Calculated properties

pyrochlore Hg2Nb2O7 / r2SCAN (remark: has imaginary modes; without LO-TO splitting) / highest Γ-point phonon frequency: 872 cm-1
CaBi3O6 in R-3, No. 148 / r2SCAN (remark: has imaginary modes; without LO-TO splitting) / highest Γ-point phonon frequency: 529 cm-1
Cs2TlInBr6 in Fm-3m, No. 225 / r²SCAN+rVV10 (remark: has imaginary modes; without LO-TO splitting) / highest Γ-point phonon frequency: 179 cm-1
Pt2GeO6 in C2/m / r²SCAN+rVV10 (remark: without LO-TO splitting) / highest Γ-point phonon frequency: 635 cm-1
HgCdTeS in R3m / r²SCAN+rVV10 (remark: without LO-TO splitting) / highest Γ-point phonon frequency: 241 cm-1
K3NaMo2O8 in C2/c, No. 15 / r2SCAN (remark: without LO-TO splitting) / highest Γ-point phonon frequency: 937 cm-1
Tl3InF6 in Fm-3m, No. 225 / r2SCAN (remark: has imaginary modes; without LO-TO splitting) / highest Γ-point phonon frequency: 515 cm-1
rock-salt ZrC / r2SCAN (remark: without LO-TO splitting) / highest Γ-point phonon frequency: 405 cm-1; vs observed: zone-centre TO phonon 13 THz (zone-centre optical mode, TO and LO not distinguished)
AgMn3(H2AsO4)(AsO4)2 in C2/c / r²SCAN+U (remark: without LO-TO splitting) / highest Γ-point phonon frequency: 1935 cm-1
CsCoCl3·2H2O in Pcca / r²SCAN+U (remark: without LO-TO splitting) / highest Γ-point phonon frequency: 3545 cm-1
Y3Ga3Cr2O12 in Ia-3d, No. 230 / r²SCAN+U (remark: without LO-TO splitting) / highest Γ-point phonon frequency: 748 cm-1
La2Be2GeO7 in P-421m, No. 113 / r2SCAN (remark: without LO-TO splitting) / highest Γ-point phonon frequency: 927 cm-1
Y2Cu(SO4)2(TeO3)2 in P-1 / r2SCAN (remark: without LO-TO splitting) / highest Γ-point phonon frequency: 1188 cm-1
ZrSn2F8 in C2/m / r²SCAN+rVV10 (remark: without LO-TO splitting) / highest Γ-point phonon frequency: 586 cm-1
SrAgBiF6 in P42nm / r2SCAN (remark: has imaginary modes; without LO-TO splitting) / highest Γ-point phonon frequency: 464 cm-1
LiSr2CoN2 in P42/mnm, No. 136 / r2SCAN (remark: without LO-TO splitting) / highest Γ-point phonon frequency: 683 cm-1
SrBi2Se4 in R-3m / r²SCAN+rVV10 (remark: without LO-TO splitting) / highest Γ-point phonon frequency: 180 cm-1
Ba3MgW2O9 in C2, No. 5 / r²SCAN+U (remark: without LO-TO splitting) / highest Γ-point phonon frequency: 789 cm-1
Cs2RbYF6 in Fm-3m, No. 225 / r2SCAN (remark: has imaginary modes; without LO-TO splitting) / highest Γ-point phonon frequency: 492 cm-1
Fe3Pd5 in Cmmm, No. 65 / r2SCAN (remark: without LO-TO splitting) / highest Γ-point phonon frequency: 232 cm-1
CaSn3Se4 in Cmmm, No. 65 / r²SCAN+rVV10 (remark: has imaginary modes; without LO-TO splitting) / highest Γ-point phonon frequency: 195 cm-1
TaW in Fd-3m / r2SCAN (remark: without LO-TO splitting) / highest Γ-point phonon frequency: 198 cm-1
Tl2Pt(CN)4 in P21/c, No. 14 / r2SCAN (remark: without LO-TO splitting) / highest Γ-point phonon frequency: 2210 cm-1
high-temperature clinopyroxene LiCrSi2O6 / r²SCAN+U (remark: without LO-TO splitting) / highest Γ-point phonon frequency: 1110 cm-1